{"compound": "HgSnSe", "space_group": "Cmme", "system": "+2% biaxial strain in the (001) plane", "method": "DFT (LDA)", "lowest optical phonon at the zone centre (negative if imaginary) [cm⁻¹]": -53.68}
{"compound": "MgZrRuCu intermetallic", "space_group": "P4mm", "method": "DFT-PBEsol", "lowest optical phonon at the zone centre (negative if imaginary) [cm⁻¹]": 129.0, "resistivity from phonons at 300 K (in the basal plane) [μΩ cm]": 28.50, "resistivity from phonons at 300 K (along c) [μΩ cm]": 23.32, "electron-phonon coupling constant λ": 0.432, "electrons' mean free path at 300 K [nm]": 5.003}
{"compound": "titanium bismuth sulfide TiBiS2", "space_group": "P-6m2", "system": "in the TiBiSe2 lattice", "method": "DFT (r2SCAN)", "lowest optical phonon at the zone centre (negative if imaginary) [cm⁻¹]": -54.32}
{"compound": "HgN2", "space_group": "C2/m", "method": "DFT-PBEsol", "lowest optical phonon at the zone centre (negative if imaginary) [cm⁻¹]": -43.65}